Computed values

r²SCAN run on Sr2CuAu in P2_1/m finished: lightness (L*) = 79, CIELAB red-green coordinate a* = -6, CIE 1976 b* coordinate = 8, chroma C* = 11